Formula  System  Functional  Remark  Relative energy (polar Pca2_1 film = 0) [meV per formula unit]
polar orthorhombic (Pca21) HfO2  clamped to the polar phase's (011) plane at +3% biaxial strain, in its own lowest orientation  DFT (PBEsol)  not checked against measurements  0.0
Ti-alloyed polar Pca2₁ Hf0.5Zr0.5O2 with Ti on 6.25% of cation sites  polar-phase (001) in-plane lattice, ε∥ = -1%, this phase in its lowest-energy epitaxial orientation, single quasirandom Hf15Zr15Ti2O64 supercell  DFT-LDA  not checked against measurements  0.0
ZrO2 (monoclinic, P21/c)  on a (111) polar-phase template at -1% epitaxial strain, each phase in its own minimum-energy orientation  r²SCAN+rVV10  not checked against measurements; the monoclinic phase is strongly distorted  30.0
Al-doped tetragonal (P42/nmc) HfO2 with Al on 6.25% of cation sites and compensating vacancies on 1.56% of O sites  polar-phase (111) in-plane lattice, ε∥ = -2%, this phase in its lowest-energy epitaxial orientation, single quasirandom Hf30Al2O63 supercell  HSE06 on r²SCAN+rVV10 geometries  the same calculation in r2SCAN+rVV10 missed its lab check; the polar phase is strongly distorted; the tetragonal cell is distorted, and is tetragonal only on average  -0.8
Hf0.5Zr0.5O2 in the tetragonal P42/nmc phase with 6.25% cerium substitution on the cation sublattice  polar-phase (111) in-plane lattice, ε∥ = +2%, this phase in its lowest-energy epitaxial orientation, single quasirandom Hf15Zr15Ce2O64 supercell  DFT (PBEsol)  the same calculation in r2SCAN+rVV10 missed its lab check; the tetragonal cell is distorted, and is tetragonal only on average  17.0
non-polar Pbcn phase of HfO2 with 6.25% of the cations replaced by Ce  polar-phase (001) in-plane lattice, ε∥ = +2%, this phase in its lowest-energy epitaxial orientation, single quasirandom Hf30Ce2O64 supercell  DFT-LDA  not checked against measurements  164.5
ZrO2 + 3.12 at.% Sr (cation basis), orthorhombic Pbca, antipolar, with 1.56% of O sites empty to balance the dopant charge  polar-phase (111) in-plane lattice, ε∥ = +2%, this phase in its lowest-energy epitaxial orientation, single quasirandom Zr31SrO63 supercell  DFT-LDA  not checked against measurements  -1.6
Ba-substituted polar orthorhombic ZrO2 with Ba on 3.12% of cation sites and 1.56% of the O sites vacant to compensate it  polar-phase (111) in-plane lattice, ε∥ = +2%, this phase in its lowest-energy epitaxial orientation, single quasirandom Zr31BaO63 supercell  r²SCAN+rVV10  not checked against measurements  0.0